* RbK2LaBr6 in R3, -1% biaxial strain in the (0001) plane: HSE06 computed direct band gap 5.816 eV
* ordered FrCs<sub>0.5</sub>K<sub>1.5</sub>Cl<sub>3</sub> in C2/m: HSE06 computed direct band gap 5.914 eV
* indium gallium zinc oxide (InGaZnO<sub>4</sub>) in R3m: HSE06 computed direct band gap 2.959 eV [experiment: InGaZnO4 (R-3m): band gap 3.5 eV (single crystal)]
* Ba<sub>2</sub>InO<sub>3</sub>F in P4/nmm, (001) biaxial strain, ε = +2%: GW (G₀W₀@HSE06) computed direct band gap 4.882 eV